Relaxed structures from a DFT study of the aqueous cleavage of the W-O bond of WO2(OH)-OWO2OH (a cluster model of WO3) by F⁻; no further explicit waters

They can include metastable forms and fragments. Learned potentials proposed many of the starting structures.

The reactants' complex (1 F, 2 H, 7 O and 2 W atoms, charge -1, singlet), relaxed in B3LYP-D4 in a continuum of water:
12
pbc="F F F"
O 2.441 1.873 -0.803
W 1.515 0.439 -1.192
O 2.003 -0.125 -2.774
O 1.866 -0.834 0.009
O -0.366 0.85 -1.155
W -1.84 0.314 -0.116
O -2.39 -1.23 -0.677
O -3.14 1.446 -0.28
O -1.392 0.212 1.698
F 0.753 -1.361 2.094
H 1.247 -1.142 1.235
H -0.697 -0.445 1.962

The products' complex (1 F, 2 H, 7 O and 2 W atoms, charge -1, singlet), relaxed in B3LYP-D4 in a continuum of water:
12
pbc="F F F"
O 1.626 -1.3 0.95
W 0.291 -1.973 0.065
O 0.432 -3.702 0.033
O 0.326 -1.316 -1.687
O -1.309 -1.499 0.917
W -0.074 2.117 0.073
O 0.314 1.306 -1.445
O -1.251 1.149 0.96
O -0.81 3.652 -0.306
F 1.49 2.38 1.119
H 0.362 -0.309 -1.723
H -1.397 -0.505 1.045

An intermediate (1 F, 2 H, 7 O and 2 W atoms, charge -1, singlet), relaxed in B3LYP-D4 in a continuum of water:
12
pbc="F F F"
O -3.313 -0.651 -0.994
W -1.574 -0.815 -1.205
O -0.971 -2.165 -0.221
O -1.216 -1.112 -2.901
O -0.644 0.709 -0.546
W 0.887 1.351 0.406
O 0.182 2.71 1.203
O 1.796 1.97 -0.925
O 0.748 -0.668 1.205
F 2.4 1.122 1.585
H 0.182 -1.371 0.771
H 1.524 -1.081 1.621
